* monoclinic Hg4Zn4TeSSe6 (Pm, monoclinic): r2SCAN meta-GGA mixing enthalpy with respect to R3m Zn2Hg2SSe3 and R3m Zn2Hg2TeSe3 1.631 meV per atom